DFT results

r²SCAN+rVV10 gives Mo on W's site beside O on Se's site in free-standing monolayer 2H-WSe2 (remark: not checked against measurements) a formation energy when neutral (from bcc Mo, O2 gas, bcc W and solid Se) of -2.14 eV. r²SCAN+rVV10 predicts that a single W-for-S substitution in a freestanding 2H-WS2 monolayer strained in plane to εxx = εyy = +2% (remark: not checked against measurements) has a neutral defect formation energy referenced to bcc W and α-S of 7.00 eV, a zero-charge formation energy in W-rich growth conditions of 5.75 eV and a zero-charge formation energy in S-rich growth conditions of 9.51 eV. r²SCAN+rVV10 gives Au adatom on a freestanding 2H-MoSe2 monolayer (remark: not checked against measurements) a zero-charge defect formation energy, bulk fcc gold reservoir of 2.78 eV. HSE06 predicts that O on B's site beside a vacancy of N in free-standing monolayer h-BN (remark: the same atoms are lower as another defect; not checked against measurements) has a formation energy when neutral (from O2 gas, α-B and N2 gas) of 9.51 eV. rev-vdW-DF2 gives Y_Mo–V_S complex in free-standing monolayer 2H-MoS2 (remark: not checked against measurements) a formation energy when neutral (from hcp Y, bcc Mo and α-S) of 3.27 eV.